OFR2 run on TaNbV2Cr2 in Imm2, 1 + 1 superlattice finished: formation energy = -0.12 eV atom⁻¹
TM run on ordered Hf0.5Ti0.5PdNiAl in Pmn2_1, 2/2 superlattice (remark: doubtful: it includes the strain energy of another functional's geometry) finished: formation energy = -0.64 eV atom⁻¹